Simulation summary

Crystal  System  Functional  Remark  Result
low-density amorphous InGaZnO4 (4.75 g/cm³)  O atom (bonded to 2 Ga and 1 Zn; 2.37 Å from the defect) at interstitial H (charge +1; as a hydroxyl; nearest metals In at 2.8 Å, In at 2.8 Å, Ga at 2.8 Å, In at 2.9 Å and Ga at 2.9 Å)  DFT-r2SCAN  not checked against measurements; a learned potential made the glass; without the cell's charged background, about 0.2 eV higher per unit of positive charge; with the core hole its sign may differ  O 1s XPS binding energy shift (initial-state approximation) referenced to the mean of all O sites in the defect-free film 0.45 eV; O 1s binding energy shift in the initial-state approximation, relative to the same atom without the defect 0.22 eV
Si-doped Ir(111)/bilayer graphene coincidence interface  most stable site, one solute atom per 0.83 nm², matched at 13:16 surface cells, rotated by 13.9°, graphene strained by -0.5% and -0.5%  r²SCAN+rVV10  an idealized interface, with no sites tried inside the graphene  shortest Si-Ir distance from the solute 2.59 Å; Bader charge of the Si solute 0.74 e; Hirshfeld-partitioned magnetic moment of solute Si 0.00 Bohr magnetons; site volume of the Si solute from Voronoi tessellation 17.3 Å³